Compound  Space group  System  Theory  Remark  Result
CdZnPF  #187  -  PET-MAD-S 1.6 (machine-learned potential)  -  ΔEf -1.1 eV per atom
InGaSe2Te  R3m  -  PBE+D3(BJ)  -  atomic volume 25 Å³ per atom
Au3Ag2In2Sn2  Imm2  -2.25% biaxial strain in the (100) plane  LDA  -  N(E) within ~0.2 eV of EF 0.366 states/eV per atom
SbVTe4  -  free-standing 2D crystal, uniaxial strain of +3% in the sheet plane, transverse to the shortest primitive vector  GGA-PBE  -  N(E) within ~0.2 eV of EF 0.482 states/eV per atom; spin polarisation near the Fermi level 22.86 %; max. atomic spin moment ms 1.351 Bohr magnetons; uniaxial stress as force per unit width (positive for tension) 1.275 N/m
Ti3SiO8  Cmmm  -  GGA-PBEsol  doubtful  me* 1.08 m₀
Hf2InS3  P-3m1  -  LDA  -  theoretical band gap 0.0 eV
LiNbO3-type ZnTiO3  R3c  +0.5% uniaxial strain along [1-100]  PET-OMAD-S (machine-learned potential)  -  atomic volume 10 Å³ per atom
SrZrRu6Si4  #191  under an applied pressure of 8 GPa  GGA-PBEsol  -  unit-cell edge length a 5.400 angstrom; c 7.184 angstrom; density 8.214 g/cm^3; average nearest-neighbor distance ⟨dNN⟩ 2.488 angstrom; shortest center-to-vertex distance in the Ru coordination polyhedron 2.351 angstrom; distance from ruthenium to the furthest atom in its first coordination sphere 2.700 angstrom
SnSi2  #8  cell parameters taken from GeSi2  GGA-PBEsol  -  theoretical band gap 0.0 eV
NbTi5C2N2  #5  +2% (001) biaxial strain  GGA-PBEsol  -  N(E) within ~0.2 eV of EF 0.621 states/eV per atom; E_strained − E_unstrained 12.72 meV/atom; average of the two in-plane principal stresses (tension taken as positive) 8.789 GPa
WMo3Te8  #25  -  r²SCAN  doubtful  me* 0.52 m₀
Ga2InAs3  Imm2  -  GGA-PBE  -  density 5.177 g/cm^3; average nearest-neighbor distance ⟨dNN⟩ 2.517 angstrom; unit-cell edge length a 4.161 angstrom; b 12.50 angstrom; c 5.909 angstrom; mean bond length between the In site and its 4 nearest neighbours 2.660 angstrom